Computed values

Q: What does rMS-RPBEl give for AsMgRu(10$\bar{1}$0) [P$\bar{6}$2m] (17.3 Å film) (remark: doubtful: it includes the strain energy of another functional's geometry)?
A: The surface energy is 1.37 J/m^2.

Q: What does GGA-PBEsol give for Br incorporated on the Cl sublattice (4-fold site) in BeCl$_3$Rb [C2/m] (1 in 18)?
A: The calculated maximum bandgap in the neighbourhood of the Fermi energy is 5.362 eV and the calculated occupied-unoccupied gap is 5.362 eV.